{"formula": "trigonal thallium pyrovanadate", "sg": "P3̄m1, trigonal", "xc": "DFT-r2SCAN", "formation energy per atom [eV atom⁻¹]": -1.9}
{"formula": "cubic strontium magnesium molybdenum oxide", "xc": "DFT-r2SCAN", "formation energy per atom [eV atom⁻¹]": -2.9}
{"formula": "trigonal Er₃Zn₄Si₄", "sg": "P3̄m1, trigonal", "xc": "DFT-r2SCAN", "formation energy per atom [eV atom⁻¹]": -0.5}
{"formula": "tetragonal MgCoGe", "sg": "P4/nmm, tetragonal", "xc": "DFT-r2SCAN", "formation energy per atom [eV atom⁻¹]": -0.2}
{"formula": "trigonal ScTa₂O₆", "sg": "P321, trigonal", "xc": "DFT-r2SCAN", "formation energy per atom [eV atom⁻¹]": -3.2}
{"formula": "tetragonal Ag₂CuNbTe₄", "sg": "P4̄2m, tetragonal", "xc": "r²SCAN+rVV10", "formation energy per atom [eV atom⁻¹]": -0.3}
{"formula": "rhombohedral Tl₂Pb₂S₃", "sg": "R3̄m, rhombohedral", "xc": "r²SCAN+rVV10", "formation energy per atom [eV atom⁻¹]": -0.6}
{"formula": "tetragonal Ba₄La₂Fe₃GaO₁₂F₂", "sg": "P4mm, tetragonal", "xc": "r²SCAN+U", "formation energy per atom [eV atom⁻¹]": -2.9}
{"formula": "triclinic TlCu₁₅ZnBe₇Ge₈Te₃₂", "sg": "P1, triclinic", "xc": "HSEsol", "formation energy per atom [eV atom⁻¹]": -0.2}
{"formula": "Tc9Al8Ge10", "sg": "Pmm2", "xc": "DFT-r2SCAN", "formation energy per atom [eV atom⁻¹]": -0.4}
{"formula": "orthorhombic BaNi₅Ga₃", "sg": "Cmmm, orthorhombic", "xc": "DFT-r2SCAN", "formation energy per atom [eV atom⁻¹]": -0.3}
{"formula": "cubic ThCu₄Zn", "sg": "F4̄3m, cubic", "xc": "DFT (LDA)", "formation energy per atom [eV atom⁻¹]": -0.2}